formula	symmetry	system	method	remark	result
TlSn2Br5	Fmmm	-	DD-PBE0	-	calculated widest gap near the Fermi level 3.472 eV; calculated gap between filled and empty levels 3.472 eV
Sc2AlN3	-	(100)-oriented film, about 11 Å thick ({211} on the underlying cubic axes)	PBEsol	-	work function 3.6 eV
Ge2Bi3SbTe8	P1	neutral Te antisite on the Bi site (Te_Bi) (site 1 of 3), 28-atom cell	r2SCAN	-	calculated gap between filled and empty levels 0.000 eV
Ni3AsS	Pmc21	(110) surface, 9.5 Å film	r2SCAN	-	mean distance to the nearest neighbour 2.183 Å; distance between the film's outermost nuclei 7.804 Å; shortest distance between two atoms 2.100 Å
Ti2PdSiGe	Pmc2_1	-	LDA	-	formation energy -0.8 eV per atom
Au5Ag2	C2/c	-	r2SCAN+SOC	doubtful: it includes the strain energy of another functional's geometry	formation energy 0.0 eV per atom
TiS3	-	neutral Ti-on-S antisite (4-fold site) in a sheet, 32-atom cell	PBEsol	doubtful	work function 5.8 eV
LaPd7As2	I4/mmm	(100) surface, 6.2 Å film	PBEsol	-	work function 4.2 eV
LaIr2Ge2	P4/nmm	-	LDA	-	density of states within about 0.4 eV of the Fermi level 0.540 states/eV per atom
La3Cu8Zn	P3m1	neutral La antisite on the Cu site (La_Cu) (next to 6 Cu and 6 La), 36-atom cell	HSE06	-	density of states within about 0.4 eV of the Fermi level 0.423 states/eV per atom
TaW2Mo	P4mm	neutral Mo-on-W antisite (14-fold site), 32-atom cell, from the pure elements	MS0	doubtful: it includes the strain energy of another functional's geometry	formation energy -0.1 eV
Ta2InSe2S2	Imm2	-	r2SCAN	-	calculated band gap 0.0 eV